Calculated properties

## Mn3Fe4Pd3Ni4 in P4mm, Cu_Ni (site 4 of 4), 12.5% Cu
r2SCAN meta-GGA results
density of states within about 0.4 eV of the Fermi level: 0.676 states/eV per atom
spin polarisation near the Fermi level: -60.88 %
net spin moment of the cell: 55.88 μB
largest spin moment on one atom: 4.136 μB

## NbCo9Al2 in P4/mmm
DFT (PBEsol) results
density of states within about 0.4 eV of the Fermi level: 1.313 states/eV per atom
spin polarisation near the Fermi level: -55.32 %
largest spin moment on one atom: 1.446 μB

## YPd5Si in P4/mmm, neutral Si_Pd (11-fold site), 28-atom cell
DFT (PBEsol) results
density of states within about 0.4 eV of the Fermi level: 0.290 states/eV per atom

## Hf3Ta2Ga3 in P-31m, neutral V_Hf, 48-atom cell
DFT-LDA results
density of states within about 0.4 eV of the Fermi level: 0.678 states/eV per atom

## Mn2As2Se5S3 in P1
r2SCAN+rVV10 results
density of states within about 0.4 eV of the Fermi level: 0.261 states/eV per atom
spin polarisation near the Fermi level: 8.25 %
largest spin moment on one atom: 3.080 μB
energy of mixing from MnAsSe4 and MnAsS4 in the C2/m structure: 8.101 meV/atom

## Fe2RhPd9 in P4/mmm, neutral Pd vacancy (site 1 of 4), 48-atom cell
r2SCAN meta-GGA results
density of states within about 0.4 eV of the Fermi level: 0.854 states/eV per atom
spin polarisation near the Fermi level: -50.69 %
net spin moment of the cell: 45.22 μB
largest spin moment on one atom: 3.602 μB

## SrIrZn2 in P63/mmc
DFT-LDA results
density of states within about 0.4 eV of the Fermi level: 0.509 states/eV per atom

## A15 Ta3Au in Pm-3n, vanadium substitutional on Au, 25% V
SCAN results
density of states within about 0.4 eV of the Fermi level: 0.742 states/eV per atom

## HfInN2 in P4/nmm
vdW-DF2 results
density of states within about 0.4 eV of the Fermi level: 0.199 states/eV per atom

## Pt2Te3 in C2/m, W_Pt (next to 3 Pt and 3 Te), 1 in 12
r2SCAN meta-GGA results
density of states within about 0.4 eV of the Fermi level: 0.320 states/eV per atom

## L12 TiPd3 in Pm-3m, W substituting for Ti, 1 in 8
optB88-vdW results
density of states within about 0.4 eV of the Fermi level: 1.065 states/eV per atom

## Hf2GaBi3 in P-4m2, neutral O_i, 24-atom cell
optPBE-vdW results
density of states within about 0.4 eV of the Fermi level: 0.462 states/eV per atom

## MgAu8Al2 in C2/m
HSEsol results
density of states within about 0.4 eV of the Fermi level: 0.200 states/eV per atom

## Y10In3Sn3 in P-62m, neutral V_Y (next to 3 In, 3 Sn and 2 Y), 32-atom cell
HSE06 hybrid DFT results
density of states within about 0.4 eV of the Fermi level: 0.658 states/eV per atom

## Mn2Fe2Co3Ni9 in Pmm2, Pd_Ni (site 9 of 9), 11.1% Pd
DFT (PBEsol) results
density of states within about 0.4 eV of the Fermi level: 1.031 states/eV per atom
spin polarisation near the Fermi level: -12.48 %
net spin moment of the cell: 20.92 μB
largest spin moment on one atom: 2.983 μB

## LaMnNP in P4/nmm
DFT (PBEsol) results
density of states within about 0.4 eV of the Fermi level: 0.445 states/eV per atom
spin polarisation near the Fermi level: -14.05 %
largest spin moment on one atom: 1.411 μB

## B2 CoFe in Pm-3m
r2SCAN meta-GGA results
density of states within about 0.4 eV of the Fermi level: 0.412 states/eV per atom
spin polarisation near the Fermi level: -35.90 %
largest spin moment on one atom: 3.092 μB
measured: ordered moment = 2.9 μB (for Fe)

## VSiGe in P3212
r2SCAN meta-GGA results
density of states within about 0.4 eV of the Fermi level: 0.462 states/eV per atom
energy of mixing from VSi2 and VGe2 in the P6222 structure: 35.61 meV/atom

## Ag2CuAlSe4 in I-4, neutral V_Ag (site 1 of 2), 32-atom cell
r2SCAN+D3(BJ)-ATM results
density of states within about 0.4 eV of the Fermi level: 0.689 states/eV per atom

## PtAu4Ag in Cmmm
HSEsol results
density of states within about 0.4 eV of the Fermi level: 0.233 states/eV per atom

## Cs2MoBr6 in Fm-3m, S_Br, 1 in 24
HSE06 hybrid DFT results
density of states within about 0.4 eV of the Fermi level: 0.007 states/eV per atom
net spin moment of the cell: 7 μB
largest spin moment on one atom: 1.647 μB

## Y3Cu4Si2 in C2/m, neutral V_Y (site 2 of 2), 27-atom cell
DFT-LDA results
density of states within about 0.4 eV of the Fermi level: 0.537 states/eV per atom

## BaMg2AgIn in I4mm
DFT-LDA results
density of states within about 0.4 eV of the Fermi level: 0.717 states/eV per atom

## Sc2Rh5GaB2 in P4/mbm, C_B, 1 in 8
HSE06 hybrid DFT results
density of states within about 0.4 eV of the Fermi level: 0.168 states/eV per atom